DFT results

Within r2SCAN with HSE06 band edges, Rh substituting for Ga in luzonite Ga<sub>0.75</sub>Al<sub>0.25</sub>As (space group P-43m) (an ordered alloy, in the growth that favours it most, with chemical potentials relative to the elements of -1.3 eV for Rh and -0.68 eV for Ga) (remark: not checked against measurements) is found to have a formation energy at the VBM for charge state +2 of 1.99 eV, a formation energy at the VBM for charge state +1 of 2.12 eV, a formation energy at the VBM for charge state 0 of 2.60 eV, a formation energy at the VBM for charge state -1 of 3.46 eV, a formation energy at the VBM for charge state -2 of 5.11 eV and a ΔH<sub>f</sub> (E<sub>F</sub> = E<sub>VBM</sub> + E<sub>g</sub>/2) of 2.60 eV.
Within r2SCAN with HSE06 band edges, Ta substituting for Si in hafnon (hafnium silicate) (in the growth that favours it most, with chemical potentials relative to the elements of -0.46 eV for Ta and -1.02 eV for Si) (remark: an unsure finite-size correction; not converged with the cell's size; not checked against measurements) is found to have a formation energy at the VBM for charge state -5 of 35.19 eV.
C substituting for Mg in rutile magnesium fluoride (with the pure elements as reservoirs) was studied in HSE06 (remark: not checked against measurements), where its formation energy at the VBM for charge state -2 equals 25.82 eV.
The Ta interstitial in cubic ordered Mg<sub>0.75</sub>Cd<sub>0.25</sub>Te (space group P-43m) (an ordered alloy, in the growth that favours it most, with chemical potentials relative to the elements of 0 eV for Ta) was studied in r2SCAN+rVV10 with HSE06 band edges (remark: a lower state may be missing; not checked against measurements), where its formation energy at the VBM for charge state +2 equals 0.96 eV, its formation energy at the VBM for charge state +1 equals 2.76 eV, its formation energy at the VBM for charge state 0 equals 5.24 eV, its formation energy at the VBM for charge state -1 equals 7.81 eV, its formation energy at the VBM for charge state -2 equals 10.93 eV and its ΔH<sub>f</sub> (E<sub>F</sub> = E<sub>VBM</sub> + E<sub>g</sub>/2) equals 3.72 eV.
Ca substituting for Si in orthorhombic silicon carbodiimide nitride (Si<sub>2</sub>CN<sub>4</sub>) (space group Aea2) (with chemical potentials relative to the elements of -4.06 eV for Ca and -2.98 eV for Si) was studied in r2SCAN with HSE06 band edges (remark: the host itself is unstable; the chemical potentials are unsure; not converged with the cell's size; not checked against measurements), where its formation energy at the VBM for charge state -2 equals 8.81 eV and its ΔH<sub>f</sub> (E<sub>F</sub> = E<sub>VBM</sub> + E<sub>g</sub>/2) equals 3.04 eV.
Within r2SCAN with HSE06 band edges, Si substituting for O in beta-gallium oxide (on the 4i site with 3 Ga neighbours at a mean 1.87 Å, in the growth that favours it most, with chemical potentials relative to the elements of -2.33 eV for Si and -3.37 eV for O) (remark: an unsure finite-size correction; not checked against measurements) is found to have a formation energy at the VBM for charge state +6 of -10.88 eV and a ΔH<sub>f</sub> (E<sub>F</sub> = E<sub>VBM</sub> + E<sub>g</sub>/2) of 1.71 eV.
Within r2SCAN with HSE06 band edges, Fe substituting for Ge in rutile germanium dioxide (in the growth that favours it most, with chemical potentials relative to the elements of -2.59 eV for Fe and -3.25 eV for Ge) (remark: not checked against measurements) is found to have a formation energy at the VBM for charge state +1 of -0.05 eV, a formation energy at the VBM for charge state 0 of 0.73 eV, a formation energy at the VBM for charge state -1 of 2.90 eV, a formation energy at the VBM for charge state -2 of 7.22 eV and a ΔH<sub>f</sub> (E<sub>F</sub> = E<sub>VBM</sub> + E<sub>g</sub>/2) of 0.73 eV.
The Cl interstitial in galena (lead sulfide) (space group Fm-3m) (in the growth that favours it most, with chemical potentials relative to the elements of -1.52 eV for Cl) was studied in r2SCAN+rVV10 with HSE06 band edges (remark: a lower state may be missing; not checked against measurements), where its formation energy at the VBM for charge state -1 equals 2.74 eV.
The Ag interstitial in zincblende gallium antimonide (in the growth that favours it most, with chemical potentials relative to the elements of 0 eV for Ag) was studied in r2SCAN+rVV10 with HSE06 band edges (remark: an unsure finite-size correction; a lower state may be missing; not checked against measurements), where its formation energy at the VBM for charge state +1 equals 1.04 eV and its ΔH<sub>f</sub> (E<sub>F</sub> = E<sub>VBM</sub> + E<sub>g</sub>/2) equals 1.48 eV.
Within r2SCAN with HSE06 band edges, Sc substituting for Be in wurtzite beryllium oxide (in the growth that favours it most, with chemical potentials relative to the elements of -0.91 eV for Sc and -0.12 eV for Be) (remark: not converged with the cell's size; not checked against measurements) is found to have a formation energy at the VBM for charge state +1 of -1.97 eV, a formation energy at the VBM for charge state 0 of 5.02 eV, a formation energy at the VBM for charge state -1 of 13.55 eV, a formation energy at the VBM for charge state -2 of 22.35 eV and a ΔH<sub>f</sub> (E<sub>F</sub> = E<sub>VBM</sub> + E<sub>g</sub>/2) of 2.81 eV.
Within r2SCAN with HSE06 band edges, Ba substituting for Li in rhombohedral lithium niobate (space group R3c) (in the growth that favours it most, with chemical potentials relative to the elements of -3.59 eV for Ba and -1.75 eV for Li) (remark: not converged with the cell's size; not checked against measurements) is found to have a formation energy at the VBM for charge state +1 of -0.94 eV and a ΔH<sub>f</sub> (E<sub>F</sub> = E<sub>VBM</sub> + E<sub>g</sub>/2) of 1.57 eV.
Sb on As's site in Ga7AlAs8 (space group F-43m) (an ordered alloy, on the 16e site with 4 Ga neighbours at a mean 2.46 Å, in the growth that favours it most, with chemical potentials relative to the elements of 0 eV for Sb and -0.43 eV for As) was studied in r2SCAN with HSE06 band edges (remark: not checked against measurements), where its formation energy at the VBM for charge state 0 equals 0.24 eV and its ΔH<sub>f</sub> (E<sub>F</sub> = E<sub>VBM</sub> + E<sub>g</sub>/2) equals 0.24 eV.
Er on Sb's site in BiSbTe3 (space group P2/m) (an ordered alloy, with chemical potentials relative to the elements of 0 eV for Er and 0 eV for Sb) was studied in r2SCAN+rVV10 with HSE06 band edges (remark: an unsure finite-size correction; the guest's 4f shell is frozen; not checked against measurements), where its formation energy at the VBM for charge state 0 equals -3.51 eV and its ΔH<sub>f</sub> (E<sub>F</sub> = E<sub>VBM</sub> + E<sub>g</sub>/2) equals -3.51 eV.
Within r2SCAN with HSE06 band edges, Gd substituting for Ta in ferroelectric lithium tantalate (space group R3c) (in the growth that favours it most, with chemical potentials relative to the elements of -8.28 eV for Gd and -8.51 eV for Ta) (remark: the guest's 4f shell is frozen; not checked against measurements) is found to have a formation energy at the VBM for charge state +2 of 2.40 eV, a formation energy at the VBM for charge state -2 of 7.30 eV and a ΔH<sub>f</sub> (E<sub>F</sub> = E<sub>VBM</sub> + E<sub>g</sub>/2) of 1.86 eV.
The Mn interstitial in zincblende aluminum arsenide (in the growth that favours it most, with chemical potentials relative to the elements of -0.33 eV for Mn) was studied in r2SCAN with HSE06 band edges (remark: a lower state may be missing; not checked against measurements), where its formation energy at the VBM for charge state +2 equals -0.29 eV, its formation energy at the VBM for charge state +1 equals 1.04 eV, its formation energy at the VBM for charge state 0 equals 2.82 eV and its ΔH<sub>f</sub> (E<sub>F</sub> = E<sub>VBM</sub> + E<sub>g</sub>/2) equals 1.79 eV.
Within r2SCAN with HSE06 band edges, the Co interstitial in cubic scandium oxide (space group Ia-3) (in the growth that favours it most, with chemical potentials relative to the elements of 0 eV for Co) (remark: a lower state may be missing; not checked against measurements) is found to have a formation energy at the VBM for charge state +3 of -4.52 eV, a formation energy at the VBM for charge state +2 of -2.97 eV, a formation energy at the VBM for charge state +1 of -0.59 eV, a formation energy at the VBM for charge state 0 of 4.51 eV, a formation energy at the VBM for charge state -1 of 9.14 eV and a formation energy at the VBM for charge state -2 of 14.59 eV.
Within r2SCAN+rVV10 with HSE06 band edges, F substituting for Te in rhombohedral Bi<sub>3</sub>SbTe<sub>6</sub> (space group R-3m) (an ordered alloy, on the 3a site with 6 Bi neighbours at a mean 3.26 Å, in the growth that favours it most, with chemical potentials relative to the elements of -3.45 eV for F and -0.22 eV for Te) (remark: the defect may not keep this charge in a larger cell; not checked against measurements) is found to have a formation energy at the VBM for charge state +2 of 1.62 eV.
Er substituting for Y in monoclinic YAl<sub>3</sub>N<sub>4</sub> (space group Cm) (an ordered alloy, with chemical potentials relative to the elements of 0 eV for Er and 0 eV for Y) was studied in r2SCAN with HSE06 band edges + a polaron self-interaction correction (remark: the guest's 4f shell is frozen; not checked against measurements), where its formation energy at the VBM for charge state +1 equals -0.68 eV.
The Au interstitial in α-arsenic triselenide (in the growth that favours it most, with chemical potentials relative to the elements of -0.04 eV for Au) was studied in r2SCAN+rVV10 with HSE06 band edges (remark: a lower state may be missing; not checked against measurements), where its formation energy at the VBM for charge state +2 equals -0.26 eV, its formation energy at the VBM for charge state +1 equals -0.12 eV, its formation energy at the VBM for charge state 0 equals 1.65 eV, its formation energy at the VBM for charge state -1 equals 2.78 eV and its ΔH<sub>f</sub> (E<sub>F</sub> = E<sub>VBM</sub> + E<sub>g</sub>/2) equals 0.88 eV.
Ge substituting for Se in orthorhombic antimony selenide (on the 4c site with 3 Sb neighbours at a mean 2.87 Å, in the growth that favours it most, with chemical potentials relative to the elements of 0 eV for Ge and -0.48 eV for Se) was studied in r2SCAN+rVV10 with HSE06 band edges (remark: not checked against measurements), where its formation energy at the VBM for charge state -2 equals 3.09 eV and its ΔH<sub>f</sub> (E<sub>F</sub> = E<sub>VBM</sub> + E<sub>g</sub>/2) equals 1.11 eV.
Au substituting for In in tetragonal ordered In<sub>0.5</sub>Al<sub>0.5</sub>P (space group P-4m2) (in the growth that favours it most, with chemical potentials relative to the elements of -0.06 eV for Au and -0.5 eV for In) was studied in r2SCAN with HSE06 band edges (remark: not checked against measurements), where its formation energy at the VBM for charge state +1 equals 1.57 eV, its formation energy at the VBM for charge state 0 equals 1.92 eV, its formation energy at the VBM for charge state -1 equals 2.65 eV, its formation energy at the VBM for charge state -2 equals 3.99 eV and its ΔH<sub>f</sub> (E<sub>F</sub> = E<sub>VBM</sub> + E<sub>g</sub>/2) equals 1.52 eV.
Within r2SCAN with HSE06 band edges, Sr substituting for In in cubic ordered In<sub>0.25</sub>Al<sub>0.75</sub>P (space group P-43m) (an ordered alloy, in the growth that favours it most, with chemical potentials relative to the elements of -2.39 eV for Sr and -0.52 eV for In) (remark: not checked against measurements) is found to have a formation energy at the VBM for charge state +3 of 2.82 eV, a formation energy at the VBM for charge state +2 of 2.69 eV, a formation energy at the VBM for charge state +1 of 2.96 eV, a formation energy at the VBM for charge state -1 of 4.00 eV and a ΔH<sub>f</sub> (E<sub>F</sub> = E<sub>VBM</sub> + E<sub>g</sub>/2) of 2.80 eV.
Pb substituting for Zn in orthorhombic ordered Mg<sub>0.5</sub>Zn<sub>0.5</sub>O (space group Pmc2<sub>1</sub>) (an ordered alloy, in the growth that favours it most, with chemical potentials relative to the elements of 0 eV for Pb and -0.79 eV for Zn) was studied in r2SCAN with HSE06 band edges (remark: the host itself is unstable; the chemical potentials are unsure; not checked against measurements), where its formation energy at the VBM for charge state +1 equals -0.55 eV, its formation energy at the VBM for charge state 0 equals 1.51 eV and its ΔH<sub>f</sub> (E<sub>F</sub> = E<sub>VBM</sub> + E<sub>g</sub>/2) equals 1.38 eV.
Sr on Zr's site in HfZrO4 (space group P21) (an ordered alloy, in the growth that favours it most, with chemical potentials relative to the elements of -5.72 eV for Sr and -9.04 eV for Zr) was studied in r2SCAN with HSE06 band edges (remark: not checked against measurements), where its formation energy at the VBM for charge state +2 equals 3.22 eV, its formation energy at the VBM for charge state +1 equals 3.95 eV, its formation energy at the VBM for charge state 0 equals 4.45 eV, its formation energy at the VBM for charge state -2 equals 6.42 eV and its ΔH<sub>f</sub> (E<sub>F</sub> = E<sub>VBM</sub> + E<sub>g</sub>/2) equals 0.71 eV.